Calculated properties

Q: What does r²SCAN give for Cl on the Al sublattice at the Σ5 (210)[001] symmetric tilt GB of Cu3Au-type Al3Sc (solute on the Al site 1.5 Å away from the interface plane, boundary area of 1.12 nm² per solute atom) (remark: not checked against measurements)?
A: The segregation energy from a substitutional site in bulk Al3Sc (negative if bound) is -1.52 eV.